DFT results

polar orthorhombic (Pca21) Hf0.5Zr0.5O2 with La on 6.25% of the cation sites and Ta on 6.25% of the cation sites, (001) film at +2% biaxial strain, one quasi-random Hf14Zr14La2Ta2O64 cell by r²SCAN+rVV10 => volume per cation site 35.11 Å³, mean polar displacement of the anions from their fluorite sites 0.248 Å, mean in-plane stress (positive if tensile) 7.4 GPa
non-centrosymmetric orthorhombic Pca21 HfO2 with Se on 3.12% of the anion positions, uniform P → −P switching, polar ↔ spacer layer conversion, unstressed Hf32O62Se2 cell by r²SCAN+rVV10 => volume per cation site (at the transition state) 36.21 Å³, calculated band gap (at the transition state) 3.0 eV